Computed values

compound & symmetry & functional & optical reflectivity R at 450 nm [%] & optical reflectivity R at 550 nm [%] & optical reflectivity R at 633 nm [%] & optical reflectivity R at 650 nm [%] \\
\hline
O1 Sb2 Sr3 & No. 63 & r²SCAN+rVV10 & 19 & 36 & 38 & 38 \\
Pd2 Ru1 Y3 & No. 123 & r2SCAN meta-GGA & 42 & 51 & 58 & 59 \\
Sc2AuZn & P4/mmm & r2SCAN meta-GGA & 40 & 41 & 48 & 49 \\
Fe1 Ir5 Ti4 & No. 123 & r2SCAN meta-GGA & 55 & 51 & 48 & 48 \\
Al4 La1 Ni2 Sc1 & No. 38 & r2SCAN meta-GGA & 51 & 53 & 55 & 55 \\
Ce1 H2 Pb1 Rh1 & No. 194 & r2SCAN meta-GGA & 40 & 31 & 32 & 33 \\
Ca1 Pd1 Sr3 & No. 12 & r2SCAN meta-GGA & 54 & 65 & 70 & 71 \\
PtCu3 & I4/mmm & r2SCAN meta-GGA & 56 & 62 & 64 & 65 \\
La1 Te4 Y2 & No. 63 & r²SCAN+rVV10 & 36 & 26 & 21 & 21 \\
Co3 Pd1 Sb8 & No. 10 & r2SCAN meta-GGA & 56 & 54 & 52 & 52 \\
Ge4 In1 La2 Ni3 & No. 115 & r2SCAN meta-GGA & 46 & 49 & 47 & 47 \\
Co4 In1 Sc1 & No. 216 & r2SCAN meta-GGA & 54 & 55 & 60 & 60 \\
Mo1 Rh1 V2 & No. 123 & r2SCAN meta-GGA & 60 & 64 & 67 & 68 \\
Ca2 In3 Sc1 & No. 65 & r2SCAN meta-GGA & 60 & 62 & 58 & 58 \\
TaNb2Mn & P4/mmm & r2SCAN meta-GGA & 54 & 57 & 62 & 63 \\
Au1 Br1 Hg3 & No. 166 & r²SCAN+rVV10 & 47 & 38 & 37 & 37 \\